First-principles data

wurtzite gallium nitride (P6_3mc), Ga-site Sc neighboring Ga-site Li, total spin moment of 1 μB in the -1 charge state and 0 μB in the -2 charge state
functional: DD-r2SCAN
remark: such values missed their lab check
FWHM at 0 K of the luminescence from electron capture by a centre of charge -1: 0.47 eV
emission bandwidth at 0 K for hole capture by a center of charge -2: 0.35 eV

m-hafnium oxide, Hf-site Sn neighboring O-site C, oxygen site having 4 hafnium neighbours, mean distance 2.20 Å, excess of spin-up over spin-down worth 1 μB at charge -1 and 0 μB at charge -2
functional: HSE06
remark: one charge is never the lowest (negative U); such values missed their lab check
FWHM at 0 K of the luminescence from electron capture by a centre of charge -1: 0.50 eV

sinoite (disilicon dinitride oxide), Si-site Fe, total spin moment of 4 μB in the 0 charge state and 5 μB in the -1 charge state
functional: DD-r2SCAN
remark: such values missed their lab check
FWHM at 0 K of the luminescence from electron capture by a centre of charge 0: 0.69 eV
emission bandwidth at 0 K for hole capture by a center of charge -1: 0.60 eV

hafnon (hafnium silicate), Hf-site Cu, total spin moment of 2 μB in the -1 charge state and 1 μB in the -2 charge state
functional: HSE06
remark: such values missed their lab check
FWHM at 0 K of the luminescence from electron capture by a centre of charge -1: 0.55 eV

monoclinic ZrO2 (P21/c), As on Zr's site, net spin 1 μB at charge -2 and 0 μB at charge -3
functional: r²SCAN
remark: one charge is never the lowest (negative U); the same atoms are lower as another defect; the host also self-traps holes; such values missed their lab check
emission bandwidth at 0 K for hole capture by a center of charge -3: 0.48 eV

3C-silicon carbide, Si-site Ru, total spin moment of 1 μB in the +1 charge state and 0 μB in the 0 charge state
functional: HISS
remark: such values missed their lab check
FWHM at 0 K of the luminescence from electron capture by a centre of charge +1: 0.36 eV
emission bandwidth at 0 K for hole capture by a center of charge 0: 0.35 eV

sapphire (alumina), Al-site Pt, total spin moment of 1 μB in the +2 charge state and 0 μB in the +1 charge state
functional: DD-r2SCAN
remark: such values missed their lab check
FWHM at 0 K of the luminescence from electron capture by a centre of charge +2: 0.73 eV

IGZO (InGaZnO4) (P2/m), Zn vacancy neighboring Ga-site Sn, cation-ordered cell, M = 1 μB at charge 0, M = 0 μB at charge -1
functional: DD-r2SCAN
remark: one charge is never the lowest (negative U); such values missed their lab check
FWHM at 0 K of the luminescence from electron capture by a centre of charge 0: 0.52 eV

zinc-blende AlAs (F-43m), vacancy of As, net spin 0 μB at charge +1 and 1 μB at charge 0
functional: r²SCAN
remark: one charge is never the lowest (negative U); such values missed their lab check
emission bandwidth at 0 K for hole capture by a center of charge 0: 0.21 eV

B1 magnesium oxide, Mg-site Os, total spin moment of 3 μB in the +3 charge state and 2 μB in the +2 charge state
functional: DD-r2SCAN
remark: such values missed their lab check
emission bandwidth at 0 K for hole capture by a center of charge +2: 0.72 eV

C-type yttrium oxide, Y-site Ni, yttrium site having 6 oxygen neighbours, mean distance 2.28 Å, excess of spin-up over spin-down worth 1 μB at charge +2 and 0 μB at charge +1, charge +2 relaxed to a metastable form
functional: DD-r2SCAN
remark: the same atoms are lower as another defect; such values missed their lab check
FWHM at 0 K of the luminescence from electron capture by a centre of charge +2: 0.48 eV

beta-silicon nitride, Si-site Ti neighboring Si-site Mg, total spin moment of 1 μB in the -1 charge state and 0 μB in the -2 charge state
functional: DD-r2SCAN
remark: such values missed their lab check
FWHM at 0 K of the luminescence from electron capture by a centre of charge -1: 0.70 eV
emission bandwidth at 0 K for hole capture by a center of charge -2: 0.61 eV

wurtzite zinc oxide, Zn vacancy neighboring O-site N, M_tot = 1 μ_B at q = 0, M_tot = 2 μ_B at q = -1, metastable state at q = 0
functional: HISS
remark: one charge is never the lowest (negative U); may be a broken-symmetry spin state; such values missed their lab check
FWHM at 0 K of the luminescence from electron capture by a centre of charge 0: 0.48 eV

C (Fd-3m), Na on C's site, net spin 2 μB at charge -1 and 1 μB at charge -2
functional: HISS
remark: the spin is unsure; such values missed their lab check
FWHM at 0 K of the luminescence from electron capture by a centre of charge -1: 0.18 eV
emission bandwidth at 0 K for hole capture by a center of charge -2: 0.17 eV

HZO (HfZrO4) (Pc), O vacancy neighboring Hf-site Sc, O site, CN = 2 Hf + 1 Zr, ⟨d⟩ = 2.11 Å, M = 1 μB (q = 0) and 0 μB (q = -1), metastable geometry for q = -1
functional: r²SCAN
remark: the host also self-traps holes; such values missed their lab check
emission bandwidth at 0 K for hole capture by a center of charge -1: 0.48 eV

wurtzite aluminum nitride, Al-site K, total spin moment of 0 μB in the +2 charge state and 1 μB in the +1 charge state
functional: DD-r2SCAN
remark: the spin is unsure; may be a broken-symmetry spin state; such values missed their lab check
FWHM at 0 K of the luminescence from electron capture by a centre of charge +2: 0.56 eV

tetragonal strontium titanate, Ti-site vanadium, total spin moment of 0 μB in the +1 charge state and 1 μB in the 0 charge state
functional: r²SCAN
remark: depends on the cell's size; may include a distortion of the host itself; such values missed their lab check
emission bandwidth at 0 K for hole capture by a center of charge 0: 0.49 eV

beta-gallium oxide, O vacancy neighboring O-site N, at O sites with 4 Ga neighbors (average 2.01 Å) and 3 Ga neighbors (average 1.87 Å), spin moment 1 μB in the +2 charge state and 0 μB in the +1 charge state, with the +1 charge state in a metastable structure
functional: HSE06
remark: the host also self-traps holes; such values missed their lab check
emission bandwidth at 0 K for hole capture by a center of charge +1: 0.54 eV

argutite (germanium dioxide), O vacancy, total spin moment of 1 μB in the +1 charge state and 0 μB in the 0 charge state
functional: HISS
remark: one charge is never the lowest (negative U); such values missed their lab check
emission bandwidth at 0 K for hole capture by a center of charge 0: 0.65 eV

rhombohedral perovskite lanthanum aluminate, Al-site Ti, total spin moment of 0 μB in the +1 charge state and 1 μB in the 0 charge state
functional: HISS
remark: such values missed their lab check
FWHM at 0 K of the luminescence from electron capture by a centre of charge +1: 0.58 eV
emission bandwidth at 0 K for hole capture by a center of charge 0: 0.58 eV

silicon-I, substitutional Te dopant neighboring a substitutional Pt dopant, total spin moment of 0 μB in the +2 charge state and 1 μB in the +1 charge state
functional: HISS
remark: such values missed their lab check
FWHM at 0 K of the luminescence from electron capture by a centre of charge +2: 0.12 eV
emission bandwidth at 0 K for hole capture by a center of charge +1: 0.13 eV

zinc-blende GaP (F-43m), interstitial P, net spin 0 μB at charge +1 and 1 μB at charge 0, in a metastable form at charge +1
functional: HSE06
remark: such values missed their lab check
FWHM at 0 K of the luminescence from electron capture by a centre of charge +1: 0.12 eV
emission bandwidth at 0 K for hole capture by a center of charge 0: 0.13 eV

anatase titanium dioxide (I4_1/amd), O-site N, total spin moment of 1 μB in the 0 charge state and 0 μB in the -1 charge state
functional: DD-r2SCAN
remark: one charge is never the lowest (negative U); the host also self-traps holes; such values missed their lab check
emission bandwidth at 0 K for hole capture by a center of charge -1: 0.61 eV

boron nitride (BN) (F-43m), B-site Ni, total spin moment of 2 μB in the -1 charge state and 1 μB in the -2 charge state
functional: HISS
remark: such values missed their lab check
emission bandwidth at 0 K for hole capture by a center of charge -2: 0.54 eV

rutile SnO2 (P42/mnm), C on O's site, net spin 0 μB at charge 0 and 1 μB at charge -1
functional: DD-r2SCAN
remark: one charge is never the lowest (negative U); a lower electronic state was found; such values missed their lab check
emission bandwidth at 0 K for hole capture by a center of charge -1: 0.48 eV

cubic Sc2O3 (Ia-3), Zr on Sc's site, on the Sc site with 6 O neighbours at a mean 2.12 Å, net spin 1 μB at charge 0 and 0 μB at charge -1
functional: HSE06
remark: one charge is never the lowest (negative U); such values missed their lab check
emission bandwidth at 0 K for hole capture by a center of charge -1: 0.56 eV

cubic calcium fluoride, Ca-site La, M_tot = 1 μ_B at q = 0, M_tot = 0 μ_B at q = -1, metastable state at q = 0
functional: r²SCAN
remark: such values missed their lab check
emission bandwidth at 0 K for hole capture by a center of charge -1: 0.56 eV

α-germanium, substitutional N dopant neighboring a substitutional C dopant, total spin moment of 1 μB in the 0 charge state and 0 μB in the -1 charge state
functional: r²SCAN
remark: such values missed their lab check
FWHM at 0 K of the luminescence from electron capture by a centre of charge 0: 0.09 eV